Computed values

At the DD-PBE0 level, an intact H₂ molecule in the interstitial space of amorphous In–Ga–Zn oxide (In/Ga/Zn = 3/2/1) (remark: a learned potential made the glass; not checked against measurements) shows a standard deviation over sites beside voids of the lowest single-hop barrier (charge 0, from H2 to one H on metal and a hydroxyl) of 0.16 eV and a standard deviation over sites beside voids of the lowest single-hop barrier (charge 0, H2 moves to another place) of 0.44 eV.

At the transition-state theory on HSE06-D3(BJ)//r2SCAN+rVV10 level, the reaction O-[C3H9Si]* + Ru(EtCp)2 → O-Ru(EtCp)* + [C3H9Si]EtCp (Ru(EtCp)2 = bis(ethylcyclopentadienyl)ruthenium) at a full inhibitor layer of (dimethylamino)trimethylsilane (bound by SiMe3(NMe2) + H* → SiC3H9* + C2H7N; 3.4 per nm²) on a-TiO₂ with an OH site density of 4.1 sites/nm² (1.46 nm² periodic slab, gas held at 10 Pa) (remark: not checked against measurements; a higher saddle may lie on the way; one patch of a glass that a learned potential made; with estimated vibrations) shows a log10 of the net rate per site in s⁻¹, ignoring competing reactions (150 °C) of -46.0, a log10 of the net rate per site in s⁻¹, ignoring competing reactions (250 °C) of -37.5 and a log10 of the net rate per site in s⁻¹, ignoring competing reactions (350 °C) of -31.7.

According to RPBE//rev-vdW-DF2, CH₂CHCHC_ad → CHCHCHC_ad + H_ad on Al-terminated γ-TiAl (110) has an activation barrier from the adsorbed reactant of 0.87 eV.

According to transition-state theory on ωB97M-V//r2SCAN+rVV10, the etch step (*Si)2(*SiCl)GeCl + HCl(g) → (*Si)(*SiCl)GeCl2 + *SiH (HCl breaking the Ge-Si back bond; Ge in place of the reacting Si atom) on mono-Cl-terminated Si(100)-(2×1) (one Cl bonded to each dimer atom) (1.18 nm^2 surface supercell) (remark: r2SCAN+rVV10 missed its lab check on barriers; a lower path may exist) has a log10 of the rate of crossing the barrier in s⁻¹ (from the gas at 1 Torr, per free site, 25 °C) of -25.9, a log10 of the rate of crossing the barrier in s⁻¹ (from the gas at 1 Torr, per free site, 250 °C) of -13.6, a log10 of the rate of crossing the barrier in s⁻¹ (from the gas at 1 Torr, per free site, 600 °C) of -6.9, a log10 of the rate constant of crossing the barrier in s⁻¹ (from the adsorbed state, 25 °C) of -19.5 and a log10 of the rate constant of crossing the barrier in s⁻¹ (from the adsorbed state, 250 °C) of -6.3.

At the r2SCAN + Boltzmann transport with a constant relaxation time level, C15 CaPt2 (space group Fd-3m) (r2SCAN structure) (remark: this method missed its lab check on Hall coefficients for a constant mean free path; the mean Hall coefficient's sign depends on the scattering that is assumed) shows an ordinary weak-field Hall coefficient at 295 K (negative if electron-like) of 1.65 ×10⁻¹⁰ m³/C.

According to RPBE//rev-vdW-DF2, the reaction CH3O* → HCHO* + H* on Mo(321) (remark: not checked against measurements) has a reaction energy (each species adsorbed separately) of 0.10 eV.

According to r2SCAN+rVV10, the reaction RuCp2 → C10H9Ru* + H* (by C-H scission, on the surface's metal atoms; RuCp2 = bis(cyclopentadienyl)ruthenium) at a full inhibitor layer of trimethoxy(propyl)silane (bound by Si(nPr)(OMe)3 → SiC5H13O2* + CH3O*; 1.7 per nm²), less one molecule per cell, on clean TiN(100) (simulation cell cross-section 1.78 nm²) (remark: not checked against measurements; from a constrained structure, not a true saddle) has a transition-state energy (relative to the separated reactants) of -0.20 eV, an activation barrier (from the adsorbed state) of 0.74 eV and a shift of the transition-state energy by the inhibitor (inhibited less uninhibited surface, each at its best site) of -0.94 eV.

According to HSE06 on r2SCAN geometries, InAs (F-43m) with B on 6.25% of the In sites (1.1×10²¹ cm⁻³) (periodic array of neutral dopants, at the undoped r2SCAN+rVV10 lattice, no spin-orbit coupling) (remark: not checked against measurements) has a band velocity relative to the undoped band's (corrected for the array's band folding, conduction band, at the level that one electron per dopant would reach) of 0.93, a spectral weight kept by the unfolded band (conduction band, at the level that one electron per dopant would reach) of 82 %, a share of the band on B (conduction band, at the level that one electron per dopant would reach) of 4.5 % and a share of the band on the replaced atom before doping (conduction band, at the level that one electron per dopant would reach) of 3.3 %.

At the DFT-PBEsol level, tetragonal (P42/nmc) HfO2 with Sn on 3.12% of the cation sites and uncompensated vacancies on 1.56% of the O sites (stress-free, one quasi-random Hf31SnO63 cell) (remark: not checked against measurements; the cell is held, and may deform if free) shows a mean optical permittivity of 5.26.

At the r2SCAN on HSE06 geometries level, a Cr-for-Ga substitution in monoclinic Ga₂O₃ (charge +1, spin 1, on the Ga site with 6 O at a mean 2.00 Å, about Cs symmetry, nucleus: Ga with 6 O at 1.93 to 2.12 Å, 3.14 Å from the atom with the most spin, mean of 2 alike) (remark: the isotropic part lacks core polarization; in a test radical the isotropic part was over 25% off the all-electron value) shows an isotropic ⁶⁹Ga hyperfine coupling a of 17.4 MHz and an axial ⁶⁹Ga hyperfine coupling b (A∥ = a + 2b) of 0.95 MHz.

At the r2SCAN+rVV10//rev-vdW-DF2 level, the reaction SiF2CH3* → CH3* + SiF2* on Co/Si-terminated CoSi(100) (remark: the same calculation in rev-vdW-DF2 missed its lab check; the slab's lower magnetic state isn't used) shows an activation barrier from the adsorbed reactant of 0.70 eV.

At the HSE06 (relaxed in HSE06) + transition-state theory with r2SCAN prefactors level, interstitial H in amorphous Ga-Zn oxide (Ga:Zn = 2:1) (168-atom sample no. 8) (remark: a learned potential made the glass; the activation energy is too high, to judge by measurements) shows a log10 of the defect's diffusivity in cm²/s (charge +1, at 100 °C) of -17.8, a log10 of the defect's diffusivity in cm²/s (charge +1, at 200 °C) of -14.4, a log10 of the defect's diffusivity in cm²/s (charge +1, at 300 °C) of -12.2 and a log10 of the defect's diffusivity in cm²/s (charge +1, at 400 °C) of -10.6.

According to HISS, one added water molecule (whole or as two hydroxyls) in amorphous Ga-Zn oxide (Ga:Zn = 1:1) (at a site beside a void where it rests at charge 0 as two hydroxyls, with O bonded to Ga at 1.88 Å, Ga at 1.98 Å, and O bonded to Ga at 2.00 Å, Ga at 2.14 Å, Ga at 2.20 Å, Fermi level at the conduction band minimum, against water vapour) (remark: a learned potential made the glass; not checked against measurements, and a related check on crystals missed; without dispersion; one site in one model) has a formation energy (charge 0) of -0.31 eV.

According to ωB97M-V//r2SCAN+rVV10, the reaction O-H* + Hf(MeCp)2Me(OMe) → O-Hf(MeCp)2Me* + MeOH (Hf(MeCp)2Me(OMe) = methoxo(methyl)bis(methylcyclopentadienyl)hafnium) at a full inhibitor layer of bis(dimethylamino)dimethylsilane (bound by SiMe2(NMe2)2 + H* → SiC4H12N* + C2H7N; 1.7 per nm²), less one molecule per cell, on a-HfO₂ with an OH site density of 6.7 sites/nm² (simulation cell cross-section 1.19 nm²) (remark: not checked against measurements; a spectator ligand has slipped on or left its metal; one patch of a glass that a learned potential made) has a reaction energy (from the separated reactants to the adsorbed products) of -0.56 eV.

According to HSE06 ΔSCF on r2SCAN+rVV10 geometries, a surface Si atom (bonded to 3 O, and to F of the adsorbate; 1.3 Å below the adsorbate-free surface's top heavy atom; one of 2 alike) beside reacted ClF3 (split into ClFO (with O from the slab, with no bond to the surface) and 2 × F (on Si)) on dehydrated a-SiO₂ (strained, exposed Si sites, 1.4 free OH nm⁻²) (surface coverage 0.69 nm⁻²) (remark: its lab check passed, but had no case like this; one small patch, and a learned potential made the glass; the surface is metastable, as it has a lower form; other products may be lower) has a core-level Si 2p3/2 binding energy (from the vacuum level of the adsorbate-free surface, calibrated to one measured line) of 109.56 eV and a core-level Si 2p3/2 binding-energy shift (relative to the substrate's own line) of 0.71 eV.

At the rev-vdW-DF2 level, cleavage of fluorine from surface-bound SiF₂, with SiF and F both staying adsorbed, on TaSi₂(101̄2) terminated by silicon (remark: the surface itself rearranges) shows a Si-F distance in the transition state (breaking bond) of 2.25 Å, a magnitude of the transition state's imaginary frequency (rigid slab) of 135 cm-1, a net Bader charge on the adsorbate in the transition state of -0.75 e and a zero-point correction to the forward barrier of -0.03 eV.

At the DFT-r2SCAN level, an O atom (bonded to 1 In, 1 Ga and 1 Zn; 3.88 Å from the defect) at an O vacancy (charge +2; the missing O was bonded to 2 In and 1 Ga; nearest metals In at 2.2 Å, Ga at 2.3 Å, Zn at 2.8 Å and In at 3.3 Å) in amorphous InGaZnO4 of low density (4.75 g/cm³) (remark: such values missed their lab check; a learned potential made the glass; includes a lasting rearrangement of the glass) shows a quadrupole coupling C_Q of ¹⁷O of 4.44 MHz and a field-gradient asymmetry η of 0.27.

At the scalar-relativistic r2SCAN level, a neutral Be atom interacting with a neutral Si atom in vacuum (lowest state found, φ defined by V(r) = (Z_1Z_2e²/4πε_0r)φ(r)) (remark: not checked against measurements) shows a screening function (2 Å apart) of -0.00446.

According to r2SCAN+rVV10, initially clean Ru(0001) after adsorption of 11.9 S atoms per nm² (0.76 nm^2 surface supercell) (remark: a rebuilt layer, which a real surface needn't reach; from a provisional projection) has a mean ICOHP of the intact back bonds to Ru before the modification (surface Ru bonded to 1 S of the added atoms) of -1.52 eV and a mean ICOHP of the intact back bonds to Ru after the modification (surface Ru bonded to 1 S of the added atoms) of -1.41 eV.

According to G0W0@r2SCAN + r2SCAN relaxation energies, a Nb-for-C substitution in zinc-blende SiC (remark: less sure for a partly filled d or f shell; a charge may not be stable; not converged with the cell's size; not checked against measurements) has a transition level above valence band (+2/+1) of 0.89 eV.

According to r2SCAN+rVV10, free-standing monolayer WSe2 (2H) under 2% biaxial tension has a computed band gap of 1.46 eV.

At the r2SCAN-D4//ωB97X-D3(BJ) level, the gas-phase reaction Si(CH3)3(OCH3) + SiH3OH → Si(CH3)3(OSiH3) + CH3OH (second reactant: a molecular model of a lone silanol, in its smallest model; surface modeled: silica) (remark: not checked against measurements) shows a reaction enthalpy at 298 K of -18.0 kJ/mol.

According to r2SCAN on r2SCAN+rVV10 geometries, a C atom (bonded to 3 H and C; the higher in binding energy of 2 such; one of 2 alike) of gaseous tris(isopropylcyclopentadienyl)lanthanum (La(iPrCp)3) (isolated gas-phase molecule) has a Bader charge of C (ground state) of -0.02 e and a Bader charge of C (with the core hole, counting its charge) of -1.12 e.

According to DFT-r2SCAN, Agᵢ diffusion in MoN (space group Pnma, No. 62) (b < c < a) has a Bader charge of Ag (in the lowest state) of -0.51 e, a magnetic moment of Ag (in the lowest state) of 0.0 μB, a relaxation volume (in the lowest state) of 23.9 Å³, a shortest Ag-Mo distance (in the lowest state) of 2.43 Å and a shortest Ag-N distance (in the lowest state) of 2.66 Å.

According to TASK, an O vacancy near the interface of amorphous Al2O3 on amorphous InGaZnO4 (1.5 Å into the amorphous InGaZnO4 from interface 1, at a site bonded to 1 Ga + 2 In) (remark: one site in one model; shallow levels aren't counted; a nearby site is lower; a lower state of another sort isn't counted; the carrier is trapped on other atoms nearby; a lower structure may be missing) has a stable charge with the Fermi level at the VBM of amorphous InGaZnO4 of 2 e and a stable charge with the Fermi level at the CBM of amorphous InGaZnO4 of 0.00 e.

At the scalar-relativistic CCSD(T) level, a neutral Li atom interacting with a neutral Pd atom in vacuum (ΔE = E_pair − ΣE_atom, lowest electronic state identified) (remark: not checked against measurements) shows an interaction energy (0.8 Å apart) of 62.11 eV, an interaction energy (0.9 Å apart) of 37.73 eV, an interaction energy (1 Å apart) of 22.80 eV, an interaction energy (1.1 Å apart) of 13.72 eV, an interaction energy (1.2 Å apart) of 8.192 eV and an interaction energy (1.3 Å apart) of 4.788 eV.

At the r2SCAN on HSE06 geometries level, Mg on Al's site next to interstitial H in alpha-Al2O3 (space group R-3c) (charge +1, spin 1/2, about C1 symmetry, nucleus: O with 3 Al at 1.80 to 1.84 Å, 2.67 Å from the atom with the most spin) (remark: this charge is never the stable one; in a test radical the isotropic part was over 25% off the all-electron value) shows an isotropic ¹⁷O hyperfine coupling a of -8.18 MHz and an axial ¹⁷O hyperfine coupling b (A∥ = a + 2b) of -7.82 MHz.

According to r2SCAN on r2SCAN+rVV10 geometries, a C atom (in CH3S; bonded to 3 H and S) of reacted MeSH (split into CH3S (on Si) and H (on Si)) on bare (010) surface of NiSi (space group Pnma, b < a and b < c) (surface coverage 0.89 nm⁻²) (remark: the thin slab distorts; the surface is metastable, as it has a lower form; other products may be lower) has a Bader charge of C (ground state) of -0.13 e, a Bader charge of C (with the core hole, counting its charge) of -1.11 e and an adsorbate's gain of Bader electrons with the core hole (which overstates the charge transfer) of 0.58.

According to RPBE//r2SCAN+rVV10, the reaction S-H* + MoO2Cl2 → S-MoO2Cl* + HCl (first ligand exchange) on Ge(100)-(2×1) with one SH and one H per dimer, all SH on the same side of the dimer row (periodic surface cell, 1.28 nm²) (remark: r2SCAN+rVV10 missed its lab check on barriers) has an activation barrier (from the adsorbed state) of 0.62 eV, a transition-state energy (relative to the separated reactants) of 1.14 eV, a reverse barrier (from the adsorbed products) of 0.24 eV and an overall barrier (largest rise from any state to a later one, desorption included) of 1.14 eV.

According to ωB97M-V//ωB97X-D3(BJ), gaseous FeCpMe(CO) (name: carbonyl(cyclopentadienyl)(methyl)iron) (remark: not checked against measurements; a ground state's spin is unsure) has an adiabatic ionization energy of 7.16 eV.

According to PBE0-D3(BJ), gaseous GaF3(py) (py: pyridine) has a Ga-F distance (centre to ligand) of 1.749 Å, a Ga-N distance (centre to ligand) of 2.012 Å, an intrinsic atomic orbital charge on the central Ga of 1.45 e and a Bader charge on the central Ga of 2.06 e.

According to DFT-PBEsol, the step along [001] on the (110) surface of Cu (space group Fm-3m) (unreconstructed, one layer high, from the vicinal (430) surface with terraces 8.8 Å wide) (remark: the same calculation in r2SCAN+rVV10 missed its lab check) has a step formation energy per period of 161 meV and a step formation energy per length of 45.1 meV/Å.